- Cs2Zn3SnP4 [Ibam]: HSE calculated least direct gap 1.03 eV, calculated band gap with spin-orbit coupling 0.92 eV
- In4AsTe3 [I4/mmm]: r²SCAN shear modulus 23 GPa, Young's modulus 59 GPa
- Ti2C [Fd-3m]: r²SCAN shear modulus 80 GPa, Young's modulus 203 GPa
- intermetallic TiMo [Pm-3m]: r²SCAN volume 15.7 Å³ per atom
- TbZnGe (terbium zinc germanide) [P63/mmc], (10-13)-oriented surface: r²SCAN surface energy 1.35 J/m²
- Sr7Cu8CoO16 [P1]: r²SCAN+U density 5.74 g/cm³
- In8MgBi8Sr7Ba8O48(1-11) [P1]: r²SCAN (remark: may be polar) surface energy 1.07 J/m²
- CaCo2O4 (calcium cobalt oxide) [I41/a]: r²SCAN+U shear modulus 51 GPa, Young's modulus 135 GPa
- In5As3S3 [Pmm2]: HSE calculated least direct gap 1.00 eV, calculated band gap with spin-orbit coupling 0.98 eV
- HgMgSi2P4 [I-4], Se interstitial: the study of a defect (r²SCAN, against HSE06's band edges) defect's formation energy in mid-gap, under the growth that favours it 3.38 eV, interstitial's formation energy in mid-gap, from its element 2.11 eV
- AgHg2GaSe4 (silver mercury gallium selenide) [I-42m]: r²SCAN volume 27.2 Å³ per atom
- La4As2I3 [P-3m1]: r²SCAN+rVV10 density 5.83 g/cm³, energy above competing phases 9 meV/atom, cohesive energy 4.78 eV/atom, states at Fermi level 0.41 per eV per atom